First-principles data

amorphous InGaZnO4 (cooled at 3 K/ps), O atom (bonded to 1 In, 1 Ga and 1 Zn at 1.89 to 2.07 Å), defect-free, quenched sample 5; r²SCAN with semicore states (remark: such values missed their lab check; a learned potential made the glass); oxygen-17 quadrupolar coupling C_Q: 4.60 MHz